compound & symmetry & theory & remark & result & measured \\
\hline
Sn(PO4)(OH) & P-1 & G0W0 with the Bethe-Salpeter equation (from r2SCAN) & - & calculated optical gap E$_{opt}$ from G_0W_0 plus the Bethe-Salpeter equation 6.04 eV; lowest G₀W₀-BSE excitation energy at Q = 0 6.04 eV; calculated excitonic binding energy entering the optical bandgap 0.76 eV & - \\
TlZnAsO$_4$ & P2$_1$ & G0W0 with the Bethe-Salpeter equation (from r2SCAN) & estimated for the indirect exciton, with the direct one at 5.20 eV & calculated optical gap E$_{opt}$ from G_0W_0 plus the Bethe-Salpeter equation 5.06 eV & - \\
beta-Si$_3$N$_4$ & P6$_3$/m & G0W0 with the Bethe-Salpeter equation (from r2SCAN) & estimated for the indirect exciton, with the direct one at 6.52 eV & calculated optical gap E$_{opt}$ from G_0W_0 plus the Bethe-Salpeter equation 6.28 eV & Si3N4 (amorphous): band gap 5.0 eV (approximate value) \\
Li$_2$ZrN$_2$ & P-3m1 & G0W0 with the Bethe-Salpeter equation (from r2SCAN) & estimated for the indirect exciton, with the direct one at 3.47 eV & calculated optical gap E$_{opt}$ from G_0W_0 plus the Bethe-Salpeter equation 2.72 eV & - \\